monoclinic ordered Sn0.5Ge1.5SiN4 in No. 6 / r2SCAN+rVV10 / conduction-band effective mass: 0.31 m_0
MnAlO3 in P-1 / LDA / calculated lowest direct bandgap: 1.225 eV
trigonal Sc2AlN3 in No. 164, -1% [11-20] uniaxial strain / PBEsol / mean atomic volume: 10 A^3/atom
trigonal ordered Zr0.5Ti0.5As in No. 156, ordering with P3m1 symmetry, 32% of pairs unlike / PBE / average DOS within approximately ±0.4 eV of the Fermi level: 0.431 states/eV per atom
monoclinic Sc3Ga2AlN6 in No. 8 / PET-OMat-S (machine-learned potential) / mean atomic volume: 13 A^3/atom
rhombohedral ordered Sc0.5Al0.5N in No. 166, -1% biaxial strain parallel to (10-10) / PBEsol (remark: doubtful) / conduction-band effective mass: 0.35 m_0
cubic Ba2TiSnO6 in No. 225 / revPBE / mean atomic volume: 14 A^3/atom
tetragonal ordered Ba0.5Ca0.5HfO3 in No. 123 / PBEsol / lowest optical-branch frequency at the BZ center (negative for an imaginary mode): -140.9 cm⁻¹ / average high-frequency dielectric constant: 4.611 / directionally averaged long-wavelength refractive index: 2.147 / extraordinary minus ordinary refractive index: 0.002
monoclinic TaPtSe4 in No. 10, at 3 GPa / r2SCAN+rVV10 / average DOS within approximately ±0.2 eV of the Fermi level: 0.536 states/eV per atom
orthorhombic ditantalum pentoxide in No. 59 / HSE06@PBE / calculated band gap Eg: 4.0 eV; vs experimental value: Ta2O5 (phase not stated): band gap = 3.9 eV
tetragonal ordered BaZr0.5Ti0.5O3 in No. 123, -0.8% biaxial strain parallel to (110) / PBE / energy difference ΔE with respect to the unstrained lattice: 1.928 meV/atom / average in-plane stress (σxx + σyy)/2 (tensile > 0): -2.628 GPa
orthorhombic Ca5Ga2As6 in No. 55, -2.4% biaxial strain parallel to (100) / r2SCAN / maximum distance from Ga to its first-shell neighbors: 2.667 Å / lattice strain perpendicular to the (100) planes: 1.112 %
rhombohedral lead(II) titanate in No. 160 / r2SCAN / calculated band gap Eg: 2.7 eV
BiSbSeTe2, 2D slab / HSE06 (remark: doubtful) / E_vac − E_CBM: 4.2 eV
rhombohedral InAlNSb in No. 160, +1% biaxial strain parallel to (0001) / MACE-MPA-0 (machine-learned potential) / energy difference ΔE with respect to the unstrained lattice: 1.086 meV/atom / average in-plane stress (σxx + σyy)/2 (tensile > 0): 0.778 GPa
trigonal La2Y2Sc2O9 in No. 156 / HSEsol / calculated lowest direct bandgap: 4.582 eV
tetragonal ordered Cd0.5Zn0.5O in No. 115 / SevenNet-l3i5 (machine-learned potential) / lowest optical-branch frequency at the BZ center (negative for an imaginary mode): 95.86 cm⁻¹
BiSb3Te6 in R3m, -2.4% uniaxial strain along [1-100] / PBE+D3 / energy difference ΔE with respect to the unstrained lattice: 3.277 meV/atom / tension-positive uniaxial stress: -1.297 GPa
tetragonal TiVO4 in No. 119, +2.4% [001] uniaxial strain / PBE / magnetic moment: 0.2 μ_B/atom
trigonal ordered MoS1.5Te0.5 in No. 156 / PBE / calculated lowest direct bandgap: 0.764 eV
hexagonal ordered Hf0.5Zr0.5N in No. 187 / PBEsol / a-axis length: 3.142 Å / c: 5.413 Å / density ρ: 10.69 g/cc / average nearest-neighbor distance: 2.256 Å / distance from zirconium to the closest atom in its first coordination shell: 2.276 Å / maximum distance from Zr to its first-shell neighbors: 2.276 Å
tetragonal Ta2CN in No. 129 / PBE / average DOS within approximately ±0.2 eV of the Fermi level: 0.359 states/eV per atom
tetragonal BaCdSb2 in No. 139 / SevenNet-l3i5 (machine-learned potential) / ΔHf: -0.6 eV atom⁻¹
tetragonal HfAgGa2 in No. 123, +1.5% biaxial strain parallel to (001) / revTPSS / average DOS within approximately ±0.2 eV of the Fermi level: 0.329 states/eV per atom / mean magnitude of the group velocity on the Fermi surface: 7.038 10⁵ m/s